Computed values

MACE-MPA-0 (machine-learned potential) predicts that MnCoFe4Pt2Pd2Ni2 (#6) has a compression modulus of 169 GPa.
PET-OMat-S (machine-learned potential) predicts that PbMn2Cl6 (P-31m) has a compression modulus of 34 GPa.
DFT (PBEsol) gives ScVO3 (#148) a compression modulus of 206 GPa.
DFT (PBEsol) predicts that Ca2LaInSe2S2 (#10) has a compression modulus of 49 GPa.
MEAM (force field) predicts that CoCu7 (#11) has a compression modulus of 152 GPa.
DFT (PBEsol) predicts that Lu6IrO12 (#148) has a compression modulus of 161 GPa.
MACE-MPA-0 (machine-learned potential) gives MnRuBiP3 (#6) a compression modulus of 86 GPa.
SevenNet-l3i5 (machine-learned potential) gives ThNiPb (#216) a compression modulus of 111 GPa.
DFT (PBEsol) gives Pd8AuSn2 (#12) a compression modulus of 173 GPa.
r2SCAN meta-GGA predicts that HfMoN (P4/nmm) has a compression modulus of 268 GPa.
PET-OMAD-S (machine-learned potential) gives Sr4RhAg (#15) a compression modulus of 23 GPa.
PET-OMat-S (machine-learned potential) predicts that Y2CrCo2Al (#12) has a compression modulus of 84 GPa.
PET-OMat-S (machine-learned potential) gives TiFeCuAl (F-43m) a compression modulus of 132 GPa.
DFT-LDA gives NbIrCo (#194) a compression modulus of 313 GPa.
PET-MAD-S 1.6 (machine-learned potential) predicts that Nb6InGa (Pm-3) has a compression modulus of 150 GPa.
DFT (PBEsol) gives YLuSi2 (#6) a compression modulus of 100 GPa.
PET-OMat-S (machine-learned potential) gives MnPt5Ni6 (#65) a compression modulus of 163 GPa.
DFT (PBEsol) predicts that Zr4TaC4 (#87) has a compression modulus of 209 GPa.
DFT (PBEsol) gives V5Co8 (#166) a compression modulus of 245 GPa.
PET-OMat-S (machine-learned potential) gives NaAuC2 (#123) a compression modulus of 49 GPa.
PET-OMAD-S (machine-learned potential) gives CaAuCuGe2 (I-4m2) a compression modulus of 81 GPa.
r2SCAN meta-GGA gives Sn4Ge6SiC (#8) a compression modulus of 67 GPa.
PET-OMat-S (machine-learned potential) gives Mg4Au3Ga (#123) a compression modulus of 70 GPa.
DFT (PBEsol) gives LaIrSb (P-62m) a compression modulus of 118 GPa.